LAK on r2SCAN geometries predicts that a Zn atom (bonded to 4 O and 1 H; to 4 O without the defect; 1.81 Å from the defect) at interstitial H (charge -1; as H on metal; nearest metals Zn at 1.7 Å, Zn at 1.8 Å, In at 3.1 Å, In at 3.4 Å and Zn at 3.7 Å) in amorphous InGaZnO$_{4}$ with a low mass density of 5.24 g cm⁻³ (remark: such values missed their lab check; a learned potential made the glass; the structure isn't a minimum in HSE06; usually not the lowest form at this charge; includes a lasting rearrangement of the glass) has a quadrupole coupling C_Q of ⁶⁷Zn of -15.8 MHz.